Calculated properties

rhombohedral TaRbCl6 [R-3, rhombohedral] | r2SCAN+rVV10 | density 3.71 g/cm³ | energy above competing phases 8 meV/atom | cohesive energy 4.02 eV/atom
LiPb2NiO6 [P1], neutral O vacancy | r2SCAN | change of the net moment by a vacancy 0.03 μB
rhombohedral MoY6O12 [R-3, rhombohedral] | HSE06 | net magnetic moment 0.00 μB per atom
orthorhombic PdSr3As2 [Pnma, orthorhombic], phosphorus interstitial | the study of a defect (r2SCAN+rVV10, against HSE06's band edges) | defect's formation energy in mid-gap, under the growth that favours it 2.03 eV | interstitial's formation energy in mid-gap, from its element 0.16 eV
Cu6Zn3Sn3Se4S8 [Cm] | a fit to the RPA's screening (on r2SCAN's bands) | inverse range of the screening 1.23 Å⁻¹
triclinic Ti3Zr12CuPb16O48 [P1, triclinic] | HSE06 | calculated band gap 0.00 eV
(10-14) rhombohedral Tm2GeTe surface [R-3m, rhombohedral] | r2SCAN | adsorption energy of whole N2 in r2SCAN -0.73 eV
monoclinic W2CrNaO8 [P2/c, monoclinic] | r2SCAN+U | calculated band gap 2.41 eV
(010) τ7-Al3Fe2Si3 surface, without spin polarization | r2SCAN | surface energy 1.51 J/m²
orthorhombic ZnAu5Pd2 [Pbam, orthorhombic] | r2SCAN | volume 16.4 Å³ per atom
orthorhombic InCuTeS [I212121, orthorhombic] | r2SCAN+rVV10 (remark: no self-trapped carrier was found) | hole self-trapping energy 0.00 eV
monoclinic Mo3Y2Si4 [P21/c, monoclinic] | r2SCAN | net magnetic moment 0.00 μB per atom